DFT results

Compound	Case	Method	Remark	Result
interstitial oxygen near the interfaces of SiO2 on the polar basal faces of 4H-SiC	0.6 Å into the amorphous SiO2 from interface 2, the C face, (000-1), of 4H-SiC against SiO2, bonded to 2 Si at charge 0, bonded to 2 Si at charge -2	TASK	one site in one model; includes a wider rearrangement of the stack; its rebonding leaves an atom further out short of a bond; the defect moves or rebonds away from this site; not converged with the cell's size; the same calculation in HSE06 missed its lab check	(0/-2) charge transition level above the VBM of 4H-SiC 2.31 eV
near-interface V_Si at Al2O3/4H-SiC(0001)	4.0 Å into the 4H-SiC from interface 2, the C face, (000-1), of 4H-SiC against Al2O3, at a site bonded to 4 C	TASK	one site in one model; the defect moves or rebonds away from this site; includes a wider rearrangement of the stack; involves a charge that breaks a bond of the interface's own; not converged with the cell's size; the same calculation in HSE06 missed its lab check	(+2/-2) charge transition level above the VBM of 4H-SiC 0.69 eV; (-2/-3) charge transition level above the VBM of 4H-SiC 2.22 eV